DFT results

tetragonal InOBr (indium oxybromide) (space group P4/nmm) | r2SCAN+rVV10 | net magnetic moment μ 0.00 μ_B/atom
monoclinic BaScPt2 (space group P21/m) | r2SCAN meta-GGA | net magnetic moment μ 0.00 μ_B/atom
rhombohedral GaRhF6 (space group R-3) | r2SCAN meta-GGA | net magnetic moment μ 0.00 μ_B/atom
hexagonal IrAs (space group P63/mmc) | DFT (PBE) | net magnetic moment μ 0.00 μ_B/atom
trigonal Bi2MnO6 (space group P-31c) | r2SCAN+U | net magnetic moment μ 0.00 μ_B/atom
monoclinic LiVMoO6 (space group Cm) | r2SCAN+U | net magnetic moment μ 0.00 μ_B/atom
Gd3O4F (space group I-4m2) | r2SCAN meta-GGA (remark: the magnetic order is undecided) | net magnetic moment μ 0.88 μ_B/atom
ilmenite-type magnesium metagermanate | r2SCAN meta-GGA | net magnetic moment μ 0.00 μ_B/atom
tetragonal Hf2Hg (space group I4/mmm) | r2SCAN+rVV10 | net magnetic moment μ 0.00 μ_B/atom
orthorhombic K3ScAs2 (space group Ibam) | r2SCAN+rVV10 | net magnetic moment μ 0.00 μ_B/atom
YGaS2 (space group R-3m) | r2SCAN meta-GGA | net magnetic moment μ 0.00 μ_B/atom
cubic ThSn (space group Fm-3m) | DFT (PBE) | net magnetic moment μ 0.00 μ_B/atom
cubic Ag3TaTe4 (space group P-43m) | r2SCAN+rVV10 | net magnetic moment μ 0.00 μ_B/atom
cubic RaPtP (space group P213) | r2SCAN meta-GGA | net magnetic moment μ 0.00 μ_B/atom
fcc aluminum | DFT (PBE) | net magnetic moment μ 0.00 μ_B/atom
tetragonal TiGeSi2O8 (space group P-4m2) | r2SCAN+rVV10 | net magnetic moment μ 0.00 μ_B/atom
orthorhombic AlAsO4 (aluminium arsenate) (space group Cmcm) | r2SCAN meta-GGA | net magnetic moment μ 0.00 μ_B/atom
orthorhombic LaNiCu4 (space group Cmmm) | r2SCAN meta-GGA | net magnetic moment μ 0.00 μ_B/atom
wolframite-type MgWO4 (space group P2/c) | r2SCAN meta-GGA | net magnetic moment μ 0.00 μ_B/atom
monoclinic Ba(N3)2 (barium azide) (space group P21/m) | r2SCAN meta-GGA | net magnetic moment μ 0.00 μ_B/atom
trigonal Cs3Sc(AsO4)2 (space group P-3m1) | r2SCAN meta-GGA | net magnetic moment μ 0.00 μ_B/atom
TiWB4 (space group P6/mmm) | r2SCAN meta-GGA | net magnetic moment μ 0.00 μ_B/atom
orthorhombic Ba2O(CO3) (space group Fmm2) | r2SCAN meta-GGA | net magnetic moment μ 0.00 μ_B/atom
hexagonal LiMg3 (space group P63/mmc) | r2SCAN meta-GGA | net magnetic moment μ 0.00 μ_B/atom